Simulation summary

r2SCAN+U+rVV10 shifted to the HSE06 gap gives CsMnICl6 (C2) a refractive index at 589 nm at 31° to the c axis of 1.73, a RI at 589 nm (along b) of 2.39 and a n(589 nm) at 45° from the a axis of 2.47.